Calculated properties

a-ZnO–In₂O₃–MgO (84.5 mol% ZnO, 7 mol% In₂O₃, 8.6 mol% MgO)
functional: r2SCAN+rVV10
remark: a learned potential made the glass; this method failed its lab check; its conductivities tend to be low
kAF (T = 600 K): 0.878 W/mK

a-La₂O₃–Al₂O₃–BaO (55.5 mol% La₂O₃, 26.4 mol% Al₂O₃, 18.2 mol% BaO)
functional: r2SCAN+rVV10
remark: a learned potential made the glass
mean Born charge of Al: 2.58 e
mean Born charge of Ba: 2.71 e
mean Born charge of La: 3.95 e
mean Born charge of O: -2.38 e